Calculated properties

| formula | system | functional | remark | Ga 2p core-level shift (CLS) from the mean Ga binding energy in the pristine film [eV] |
|---|---|---|---|---|
| amorphous InGaZnO4 (cooled at 270 K/ps) | Ga atom (neighbours O at 1.86, 1.92, 1.93 and 2.20 Å; H at 1.59 Å; nearest metal Zn at 2.94 Å; 1.59 Å from the defect) at interstitial H (charge -1; as H on metal; nearest metals Ga at 1.6 Å, Zn at 2.3 Å, Zn at 2.5 Å, In at 3.1 Å and Ga at 3.1 Å) | LAK ΔSCF on r2SCAN geometries | not checked against measurements; a learned potential made the glass; usually not the lowest form at this charge; without the cell's charged background, about 0.2 eV higher per unit of positive charge | -0.31 |